{"formula": "tetragonal calcium fluoride (CaF2)", "sg": "I41/amd", "xc": "an optimally tuned hybrid (PBE-based)", "calculated smallest vertical gap minus fundamental gap at the optimally tuned hybrid level [eV]": 0.10, "short-range HFX fraction αSR (tuned) [%]": 46.6, "quadratic spread of the Wannier function used to tune the functional [Å²]": 0.63}
{"formula": "rhombohedral Li3Be2(PO4)F4", "sg": "R3", "xc": "an optimally tuned hybrid (PBE-based)", "calculated smallest vertical gap minus fundamental gap at the optimally tuned hybrid level [eV]": 0.00, "short-range HFX fraction αSR (tuned) [%]": 37.5, "quadratic spread of the Wannier function used to tune the functional [Å²]": 1.28}
{"formula": "monoclinic CaB2O4", "sg": "P21/c", "xc": "an optimally tuned hybrid (PBE-based)", "calculated smallest vertical gap minus fundamental gap at the optimally tuned hybrid level [eV]": 0.00, "short-range HFX fraction αSR (tuned) [%]": 34.9, "quadratic spread of the Wannier function used to tune the functional [Å²]": 0.86}
{"formula": "orthorhombic strontium lutetium silver telluride (SrLuAgTe3)", "sg": "Cmcm", "xc": "an optimally tuned hybrid (PBE-based, with a spin-orbit correction)", "calculated smallest vertical gap minus fundamental gap at the optimally tuned hybrid level [eV]": 0.29}
{"formula": "orthorhombic bismuth vanadium oxide (BiVO4)", "sg": "Ama2", "xc": "an optimally tuned hybrid (PBE-based, with a spin-orbit correction)", "calculated smallest vertical gap minus fundamental gap at the optimally tuned hybrid level [eV]": 0.01}
{"formula": "Sb2Si3S6", "sg": "P-1", "xc": "an optimally tuned hybrid (PBE-based, with a spin-orbit correction)", "calculated smallest vertical gap minus fundamental gap at the optimally tuned hybrid level [eV]": 0.38}
{"formula": "SrLuCuTe3", "sg": "Cmcm", "xc": "an optimally tuned hybrid (PBE-based, with a spin-orbit correction)", "calculated smallest vertical gap minus fundamental gap at the optimally tuned hybrid level [eV]": 0.36}
{"formula": "thortveitite-type Lu2Si2O7", "xc": "an optimally tuned hybrid (PBE-based, with a spin-orbit correction)", "calculated smallest vertical gap minus fundamental gap at the optimally tuned hybrid level [eV]": 0.00}
{"formula": "2H-AgAlO2", "xc": "an optimally tuned hybrid (PBE-based, with a spin-orbit correction)", "calculated smallest vertical gap minus fundamental gap at the optimally tuned hybrid level [eV]": 1.20}
{"formula": "Rb4Al4Si19", "sg": "R3c", "xc": "an optimally tuned hybrid (PBE-based, with a spin-orbit correction)", "calculated smallest vertical gap minus fundamental gap at the optimally tuned hybrid level [eV]": 0.08}
{"formula": "monoclinic Al2SiO5", "sg": "Cc", "xc": "an optimally tuned hybrid (PBE-based)", "calculated smallest vertical gap minus fundamental gap at the optimally tuned hybrid level [eV]": 0.00, "short-range HFX fraction αSR (tuned) [%]": 36.1, "quadratic spread of the Wannier function used to tune the functional [Å²]": 0.78}
{"formula": "orthorhombic calcium lead oxide (CaPbO3)", "sg": "Pnma", "xc": "an optimally tuned hybrid (PBE-based, with a spin-orbit correction)", "calculated smallest vertical gap minus fundamental gap at the optimally tuned hybrid level [eV]": 0.00}
{"formula": "tetragonal Ga2TeSe2", "sg": "I41md", "xc": "an optimally tuned hybrid (PBE-based, with a spin-orbit correction)", "calculated smallest vertical gap minus fundamental gap at the optimally tuned hybrid level [eV]": 0.10}
{"formula": "monoclinic RbPO3", "sg": "C2/c", "xc": "an optimally tuned hybrid (PBE-based, with a spin-orbit correction)", "calculated smallest vertical gap minus fundamental gap at the optimally tuned hybrid level [eV]": 0.00}
{"formula": "KCN", "sg": "C2", "xc": "an optimally tuned hybrid (PBE-based)", "calculated smallest vertical gap minus fundamental gap at the optimally tuned hybrid level [eV]": 0.00, "short-range HFX fraction αSR (tuned) [%]": 39.4, "quadratic spread of the Wannier function used to tune the functional [Å²]": 2.77}